DFT-PBEsol predicts that neutral H_i in Ti6GaSn2 intermetallic (P31m) (27 atoms/cell) has a D(E) averaged from about 0.4 eV below to about 0.4 eV above EF of 0.874 states/eV per atom.